{"compound": "Ca3MoO5", "space_group": "Cmcm", "method": "r2SCAN+U", "K_0 [GPa]": 118}